First-principles data

HSE gives a Ta-for-Ga substitution in wurtzite GaN (P6_3mc) (net spin 0 μB at charge +2 and 1 μB at charge +1) a transition level above valence band (+2/+1) of 2.96 eV and a transition level below conduction band (+2/+1) of 0.25 eV.
HSE predicts that W on Al's site in CuAu-ordered GaAlAs2 (P-4m2) (an ordered alloy) (remark: spin-orbit coupling matters here, and is left out; less sure for a partly filled d or f shell) has a transition level above valence band (+1/0) of 1.09 eV, a transition level below conduction band (+1/0) of 0.75 eV, a transition level above valence band (0/-1) of 1.68 eV and a transition level below conduction band (0/-1) of 0.16 eV.
G0W0 from r2SCAN + r2SCAN relaxation energies predicts that a Ca-for-Si substitution in 4H-SiC (on the 2a site with 4 C neighbours at a mean 1.88 Å) (remark: the host's gap may be too narrow; not converged with the cell's size; not checked against measurements) has a transition level above valence band (-1/-2) of 1.73 eV.
HSE gives a B antisite on the N site in c-BN (in its lowest form at each charge) (remark: not checked against measurements) a transition level above valence band (-1/-2) of 3.87 eV, a pressure coefficient of the transition level's height above the valence band (-1/-2) of 5 meV/GPa and a pressure coefficient of the transition level's depth below the conduction band (-1/-2) of -2 meV/GPa.
HSE gives S on Ge's site in diamond-cubic Ge (Fd-3m) (remark: an unsure finite-size correction; spin-orbit coupling matters here, and is left out; this method missed its lab check) a transition level above valence band (+1/0) of 0.51 eV and a transition level below conduction band (+1/0) of 0.25 eV. In experiments on Ge (Fd-3m), the defect level below the conduction band is 0.3 eV (for S, donor (+/0), substitutional).
r²SCAN gives N on O's site in amorphous InGaZnO4 (cooled at 3 K/ps) (at an O site originally bonded to Zn at 1.97 Å, In at 2.10 Å, In at 2.27 Å, In at 2.45 Å) (remark: a learned potential made the glass; not checked against measurements, and a related check on crystals missed; one site in one model) a transition level above valence band (+1/-1) of 0.89 eV.
HSE gives a vacancy of Al in zinc-blende AlAs (F-43m) (in its lowest form at each charge) (remark: the same atoms are lower as another defect; the spin is unsure; not checked against measurements) a transition level above valence band (+1/0) of 0.09 eV, a pressure coefficient of the transition level's height above the valence band (+1/0) of -66 meV/GPa and a pressure coefficient of the transition level's depth below the conduction band (+1/0) of 45 meV/GPa.
G0W0 from r2SCAN + r2SCAN relaxation energies gives interstitial Ru in CaF2 (Fm-3m) (remark: a lower state may be missing; less sure for a partly filled d or f shell; an unsure finite-size correction; the carriers may be the host's own; a charge may not be stable; the host's gap may be too narrow; not converged with the cell's size; not checked against measurements) a transition level above valence band (+4/+3) of 2.26 eV.